## Mg2ZnO3 (P-3m1, trigonal), Na interstitial defect
the study of a defect (r²SCAN, against HSE06's band edges, with one trapped carrier's self-interaction removed) results
formation energy of the defect with the Fermi level at mid-gap, under growth conditions that favour it: 3.56 eV
energy to form the interstitial from its elemental reservoir at a mid-gap Fermi level: 2.90 eV

## V3C2 (Cmcm, orthorhombic), B interstitial defect
r²SCAN results
M_tot(host cell + one B atom) − M_tot(host cell): 0.00 μ_B

## Ta7S12 (C2/m)
r²SCAN+rVV10 results
remark: the magnetic order is undecided
magnetic moment per atom: 0.03 μB per atom

## Li2ZrN2 (P-3m1)
r²SCAN+rVV10 results
D_calc: 4.39 g/cm³
energy relative to competing phases: -115 meV atom⁻¹
energy of cohesion: 5.11 eV atom⁻¹